DFT (LDA) gives the (010) surface of HgGa2Se2 (space group C2/m) (9.3 Å film) an ionization potential of 5.21 eV.
hybrid DFT (HSE06) predicts that Mg2TeS (space group Cmmm) has a formation energy from the elements of -1.24 eV atom⁻¹.
DFT (PBEsol) predicts that Te substituting for Ge (Te_Ge) in half-Heusler TiPtGe (25% Te) (remark: doubtful: the moment doesn't fit the electron count, so bands are partly filled on this k-mesh) has a net spin magnetic moment per cell of 1.817 Bohr magnetons and a largest atomic spin magnetic moment of 0.386 Bohr magnetons.
PET-OMat-S (machine-learned potential) predicts that Sn substituting for In (Sn_In) (site 3 of 5) in In5 P2 Sb3 (space group Cm, #8) (1 in 15) has a ΔE_sub of 0.52 eV.